Calculated properties

When the initial uptake of bis(cyclopentadienyl)dimethylhafnium after the inhibitor bis(dimethylamino)dimethylsilane (100 Pa; a layer with a one-molecule gap in each cell wherever it stays) on bare W(110) versus amorphous SiO2 with 4.1 OH per nm² (precursor at 10 Pa) is calculated with transition-state theory on r²SCAN+rVV10 (no better than guessing on published processes) (remark: this method missed its lab check on sticking probabilities; first steps on ideal surfaces, not a film's selectivity; one patch of a glass that a learned potential made; the slab has a lower form; this approach missed its lab check on selectivity; uptake on SiO2 is rough; uptake on W(110) is rough), the log10 of the uptake rate on W(110) over that on SiO2 (150 °C) is 6.2.